Calculated properties

With DFT-r2SCAN, we obtain for Ir [Fm-3m, cubic] (under uniaxial tension along [221], all other stress components relaxed) (remark: past the first instability in r2SCAN) a minimum phonon frequency over q-points commensurate with a small supercell at a tensile strain of 7.5% (excluding acoustic modes at Γ, imaginary given as negative) of -0.77 THz and a minimum phonon frequency over q-points commensurate with a small supercell at a tensile strain of 8.8% (excluding acoustic modes at Γ, imaginary given as negative) of -1.66 THz.
With DFT-r2SCAN, we obtain for NiAl [Pm-3m] (in uniaxial strain normal to (111), lateral lattice held) a minimum phonon frequency over q-points commensurate with a small supercell at a tensile strain of 12% (excluding acoustic modes at Γ, imaginary given as negative) of 0.32 THz.
With DFT-r2SCAN, we obtain for CeO2 [Fm-3m] (fluorite-type structure, in shear on (001) along [110], other stresses relaxed) (remark: past the first instability in r2SCAN) a min. phonon freq. (24.5% shear strain, small-supercell q-points, excl. Γ acoustic modes, imaginary if < 0) of -1.78 THz and a min. phonon freq. (28% shear strain, small-supercell q-points, excl. Γ acoustic modes, imaginary if < 0) of -2.38 THz.
Calculations on MoSi2 [I4/mmm, tetragonal] (C11b structure, [100] tension at a constant hydrostatic pressure of 4 GPa, other stress components relaxed, stress and strain relative to the hydrostatic state) with DFT-r2SCAN (remark: past the first instability in r2SCAN) yield a minimum phonon frequency over q-points commensurate with a small supercell at a tensile strain of 15% (excluding acoustic modes at Γ, imaginary given as negative) of -1.00 THz.
With DFT-r2SCAN, we obtain for MoP [P-6m2, hexagonal] (WC-type crystal, [10-10] tensile test, cell otherwise free to relax) a minimum phonon frequency over q-points commensurate with a small supercell at a tensile strain of 17.5% (excluding acoustic modes at Γ, imaginary given as negative) of 2.52 THz.
Calculations on Ru [P63/mmc, hexagonal] (under uniaxial compression along [0001], all other stress components relaxed) with DFT-r2SCAN yield a minimum phonon frequency over q-points commensurate with a small supercell at a compressive strain of 14% (excluding acoustic modes at Γ, imaginary given as negative) of 0.44 THz.
With DFT-r2SCAN, we obtain for LiNbO3 [R3c, rhombohedral] (LiNbO3-type crystal, [10-11] tensile test, cell otherwise free to relax) (remark: the structure may change to another form before the highest stress; past the first instability in r2SCAN) a minimum phonon frequency over q-points commensurate with a small supercell at a tensile strain of 10% (excluding acoustic modes at Γ, imaginary given as negative) of 2.59 THz and a minimum phonon frequency over q-points commensurate with a small supercell at a tensile strain of 17.5% (excluding acoustic modes at Γ, imaginary given as negative) of 2.43 THz.
With DFT-r2SCAN, we obtain for Ta [Im-3m, cubic] (under uniaxial strain perpendicular to (110), in-plane lattice parameters fixed) a minimum phonon frequency over q-points commensurate with a small supercell at a tensile strain of 6% (excluding acoustic modes at Γ, imaginary given as negative) of 0.82 THz.
With DFT-r2SCAN, we obtain for W [Im-3m, cubic] (under uniaxial tension along [110], all other stress components relaxed) a minimum phonon frequency over q-points commensurate with a small supercell at a tensile strain of 15% (excluding acoustic modes at Γ, imaginary given as negative) of 2.23 THz and a minimum phonon frequency over q-points commensurate with a small supercell at a tensile strain of 20% (excluding acoustic modes at Γ, imaginary given as negative) of 1.02 THz.
Calculations on ZnO [P63mc, hexagonal] (WZ, (10-10)[0001] shear loading, other σij = 0) with DFT-r2SCAN yield a min. phonon freq. (21% shear strain, small-supercell q-points, excl. Γ acoustic modes, imaginary if < 0) of 1.76 THz and a min. phonon freq. (28% shear strain, small-supercell q-points, excl. Γ acoustic modes, imaginary if < 0) of 1.45 THz.
Calculations on TiN [Fm-3m, cubic] (under uniaxial tension along [100], all other stress components relaxed) with DFT-r2SCAN yield a minimum phonon frequency over q-points commensurate with a small supercell at a tensile strain of 7.5% (excluding acoustic modes at Γ, imaginary given as negative) of 0.46 THz.
With DFT-r2SCAN, we obtain for C [Fd-3m] (in tension along [111], other stresses relaxed) a minimum phonon frequency over q-points commensurate with a small supercell at a tensile strain of 12.5% (excluding acoustic modes at Γ, imaginary given as negative) of 13.45 THz.
With DFT-r2SCAN, we obtain for InP [F-43m, cubic] (under equibiaxial tensile strain in the (110) plane, relaxed along the normal) a lowest normal-mode frequency of a small supercell at biaxial strain ε = 14% (centre-of-mass translations omitted, negative for an unstable mode) of 1.21 THz.
With DFT-r2SCAN, we obtain for AlN [P63mc] (wurtzite structure, in biaxial tension in (10-10), equal strains in the plane, free along its normal) a lowest normal-mode frequency of a small supercell at biaxial strain ε = 14% (centre-of-mass translations omitted, negative for an unstable mode) of 4.60 THz.
With DFT-r2SCAN, we obtain for BN [F-43m, cubic] (under uniaxial tension along [100], all other stress components relaxed) a minimum phonon frequency over q-points commensurate with a small supercell at a tensile strain of 22.5% (excluding acoustic modes at Γ, imaginary given as negative) of 12.05 THz and a minimum phonon frequency over q-points commensurate with a small supercell at a tensile strain of 25% (excluding acoustic modes at Γ, imaginary given as negative) of 9.06 THz.
Calculations on Mo [Im-3m, cubic] (under (001)[100] shear, all other stress components relaxed) with DFT-r2SCAN yield a min. phonon freq. (24.5% shear strain, small-supercell q-points, excl. Γ acoustic modes, imaginary if < 0) of 2.38 THz.
With DFT-r2SCAN, we obtain for Rh [Fm-3m, cubic] (under uniaxial compression along [100], all other stress components relaxed) (remark: past the first instability in r2SCAN) a minimum phonon frequency over q-points commensurate with a small supercell at a compressive strain of 12% (excluding acoustic modes at Γ, imaginary given as negative) of -2.39 THz.
Calculations on Cu [Fm-3m] (in compression along [110], other stresses relaxed) with DFT-r2SCAN (remark: past the first instability in r2SCAN) yield a minimum phonon frequency over q-points commensurate with a small supercell at a compressive strain of 8% (excluding acoustic modes at Γ, imaginary given as negative) of 2.29 THz, a minimum phonon frequency over q-points commensurate with a small supercell at a compressive strain of 12% (excluding acoustic modes at Γ, imaginary given as negative) of -1.19 THz, a minimum phonon frequency over q-points commensurate with a small supercell at a compressive strain of 20% (excluding acoustic modes at Γ, imaginary given as negative) of -5.23 THz and a minimum phonon frequency over q-points commensurate with a small supercell at a compressive strain of 30% (excluding acoustic modes at Γ, imaginary given as negative) of -11.04 THz.
Calculations on ZrN [Fm-3m] (in tension along [100], other stresses relaxed) with DFT-r2SCAN yield a minimum phonon frequency over q-points commensurate with a small supercell at a tensile strain of 5% (excluding acoustic modes at Γ, imaginary given as negative) of 2.97 THz and a minimum phonon frequency over q-points commensurate with a small supercell at a tensile strain of 7.5% (excluding acoustic modes at Γ, imaginary given as negative) of 2.14 THz.
Calculations on Al [Fm-3m] (in uniaxial strain normal to (100), lateral lattice held) with DFT-r2SCAN (remark: past the first instability in r2SCAN) yield a minimum phonon frequency over q-points commensurate with a small supercell at a tensile strain of 24% (excluding acoustic modes at Γ, imaginary given as negative) of -1.57 THz.
With DFT-r2SCAN, we obtain for WSi2 [I4/mmm] (C11b structure, in uniaxial strain normal to (001), lateral lattice held) a minimum phonon frequency over q-points commensurate with a small supercell at a tensile strain of 6% (excluding acoustic modes at Γ, imaginary given as negative) of 3.07 THz and a minimum phonon frequency over q-points commensurate with a small supercell at a tensile strain of 9% (excluding acoustic modes at Γ, imaginary given as negative) of 1.61 THz.
Calculations on Ge [Fd-3m, cubic] (constant hydrostatic P = −2 GPa, tension ∥ [111], other σij relaxed, σ and ε referenced to the state under P alone) with DFT-r2SCAN yield a minimum phonon frequency over q-points commensurate with a small supercell at a tensile strain of 15% (excluding acoustic modes at Γ, imaginary given as negative) of 2.14 THz.